low-density amorphous InGaZnO4 (4.75 g/cm³), O atom (bonded to 2 In and 1 Ga at 1.88 to 2.19 Å), pristine, quenched model 4 / r2SCAN with semicore states (remark: such values missed their lab check; a learned potential made the glass) / ¹⁷O quadrupole coupling C_Q (eQV_zz/h): 4.73 MHz
Lu2Ni12P7 [P-6, #174], r2SCAN lattice parameters and atomic positions / r2SCAN + spin-orbit coupling + Boltzmann transport with a constant mean free path (remark: not checked against measurements) / [ρ(B) − ρ(0)]/ρ(0) (orbital, B ⊥ J, mean of three axes, Bλ = 100 T nm): 2.5 % / [ρ(B) − ρ(0)]/ρ(0) (orbital, B ⊥ J, mean of three axes, Bλ = 1000 T nm): 79 % / longitudinal orbital magnetoresistance Δρ/ρ at Bℓ = 100 T nm, averaged over three axes: 1.3 % / longitudinal orbital magnetoresistance Δρ/ρ at Bℓ = 1000 T nm, averaged over three axes: 25 %
model SiOCH: methylated a-SiO2, 2.8 Si-CH3 nm⁻², 1.4 OH nm⁻², reaction [C4H12NSi]* + RuCpEt(CO)2 → [C4H12NSi]Ru(C5H5)Et(CO)* + CO (RuCpEt(CO)2 = dicarbonyl(cyclopentadienyl)(ethyl)ruthenium) at a full inhibitor layer of bis(dimethylamino)dimethylsilane (bound by SiMe2(NMe2)2 + H* → SiC4H12N* + C2H7N; 0.7 per nm²), 1.45 nm² surface unit cell / optB88-vdW//r2SCAN+rVV10 (remark: not checked against measurements; from a constrained structure, not a true saddle; one patch of a glass that a learned potential made; the slab may have a lower form) / apparent activation energy relative to the separated reactants: 1.66 eV / activation barrier relative to the adsorbed state: 2.54 eV
ruthenium (Ru) [P63/mmc, #194], pair of C atoms occupying interstitial sites, 96-atom host supercell / PBEsol on rescaled r2SCAN geometries (remark: not checked against measurements; may not be converged with the cell's size; may not be converged with the k-mesh) / maximum binding energy among the configurations examined (attraction positive): 0.027 eV
gas-phase dissociative ionization e⁻ + tBuNHNH2 → tBu⁺ + N2H3 + 2 e⁻, parent molecule: tert-butylhydrazine / ωB97M-V//ωB97X-D3(BJ) / 0 K thermochemical threshold energy: 9.34 eV
hydroxylated m-HfO2(-111) with terminal and bridging OH coverages of 2.3 and 2.3 nm⁻², surface Hf atom (bonded to 6 O, and to F of the adsorbate; 1.5 Å below the adsorbate-free surface's top heavy atom; one of 3 alike) beside the adsorbed product of the step O-H* + MoF6 → O-MoF5* + HF, surface coverage 0.76 nm⁻² / r2SCAN+rVV10 (remark: the product may have lower forms) / distance from Hf to its nearest bonded O neighbour: 2.03 Å / d_max(Hf–O): 2.33 Å / length of the Hf-F bond to the adsorbed species: 2.09 Å
wurtzite AlN with Be on 4.17% of the cation sites and O on 4.17% of the anion sites, stress-free, one quasi-random Al46Be2N46O2 cell, single domain / r2SCAN+rVV10 (remark: not checked against measurements) / stiffness tensor element c11: 393 GPa / stiffness tensor element c12: 134 GPa / stiffness tensor element c13: 105 GPa / stiffness tensor element c33: 380 GPa / stiffness tensor element c44: 120 GPa
hydrogenated amorphous silicon carbonitride (SiCN:H) with 21% H (modelled as Si46N32C26H28), one N2 molecule, at one cell's lowest site, centred 2.14 Å from the nearest atom of the undisturbed glass, closest contact N to H 2.34 Å, at rest / r2SCAN+rVV10 (remark: the glass is a bond-switching model; bonds of the glass change; for the intact gas, which may also react with the glass) / net Bader charge on the molecule: -0.05 e / bond distance within the molecule: 1.113 Å / largest single-atom displacement of the glass network: 1.46 Å / strain energy E_strain of the host glass: 0.04 eV
CH2C* dissociation into CHC* and H* on the Si-terminated C49-TiSi2(021) surface (a < c < b) / harmonic transition-state theory on optB88-vdW//rev-vdW-DF2 (remark: the same calculation in rev-vdW-DF2 missed its lab check on barriers) / log10 of the forward rate constant in s⁻¹ at 200 °C: 5.6 / log10 of the forward rate constant in s⁻¹ at 300 °C: 6.9 / log10 of the forward rate constant in s⁻¹ at 400 °C: 7.8 / base-10 logarithm of the per-site reverse rate constant in s⁻¹ at 300 °C and unit coverages: 6.3
tricarbonyl(2,3-dimethylbutadiene)ruthenium adsorbed on hydroxylated monoclinic ZrO2(-111), with 4.5 bridging OH per nm², not dissociated, surface concentration 0.75E14 cm-2 / r2SCAN+rVV10 (remark: not checked against measurements) / binding energy to the surface (negative if bound): -0.95 eV
Y2Ni2Sn [Immm, #71], crystal structure from r²SCAN, cell edges a, b, c in order of increasing length / PBEsol + Boltzmann transport with a constant mean free path (remark: the same calculation in r2SCAN missed its lab check; a component's sign depends on the scattering that is assumed) / weak-field ordinary Hall coefficient at 295 K with the magnetic field along the a axis: -2.13 ×10⁻¹⁰ m³/C / ordinary RH (B ∥ b, B → 0, 295 K): -2.90 ×10⁻¹⁰ m³/C / ordinary Hall coefficient R0 in the low-field limit (T = 295 K, H ∥ c, negative for electrons): -0.620 ×10⁻¹⁰ m³/C / orientation-averaged normal Hall coefficient at 295 K (low field, negative for n-type conduction): -1.88 ×10⁻¹⁰ m³/C
amorphous In-Ga oxide (In:Ga = 1:2), O vacancy holding one H (charge 0; with one electron trapped on metals) / LAK on r2SCAN geometries (remark: not checked against measurements; a learned potential made the glass; such forms are almost never the stable ones; some sites may ionize in a larger cell) / square root of the second central moment of the full In, Ga and H EPR hyperfine pattern (mean over 7 sites): 458.1 mT / SD of the complete ESR hyperfine pattern from In, Ga and H (minimum of 7 sites): 137.4 mT / rms width of the whole ESR spectrum from In, Ga and H hyperfine splittings (largest of 7 sites): 953.0 mT / 1σ scatter over 7 sites in the square root of the second central moment of the full ESR spectrum from In, Ga and H hyperfine splittings: 359.0 mT
Pb2ZrTiO6 [R3m], Si on Pb's site, on the 3a site with 9 O neighbours at a mean 2.77 Å / HSE06 hybrid DFT (remark: the host's gap is unsure) / (0/2+) level relative to the valence band maximum: 2.87 eV / (0/2+) level's depth below the conduction band minimum: 1.06 eV
additional ruthenium atom in the amorphous ZrO2 matrix, q = +4, EF = Eg/2 above the VBM, average of the lowest-energy sites of all cells / r2SCAN meta-GGA (remark: not checked against measurements; a learned potential made the glass) / formation energy with μ_Ru = E(bulk Ru): 2.45 eV / solution energy with a gas-phase Ru atom as reference: -3.82 eV
zirconium disilicide (ZrSi2) [Cmcm, #63], paired Zr and Si vacancies / r2SCAN meta-GGA (remark: not checked against measurements) / Eb for Si vacancy and Zr vacancy (isolated defects minus complex): -0.23 eV
the aqueous cleavage of the Si-Si bond of SiH2(OH)-SiH3 (a cluster model of silicon) by OH⁻, 3 further explicit waters, etchant at 1 mol/L, associative path / ωB97M-V/SMD//B3LYP-D4 (remark: this method missed its lab check) / Gibbs free energy of activation ΔG‡ at 25 °C for the greatest climb from the reactants or any previously reached minimum: 50.0 kJ/mol / log10 of the Eyring rate constant per bond (s⁻¹) at 25 °C and 1 M etchant: 4.0 / log_10 of the second-order transition-state theory rate constant per bond in M⁻¹ s⁻¹ (25 °C, dilute limit): 5.8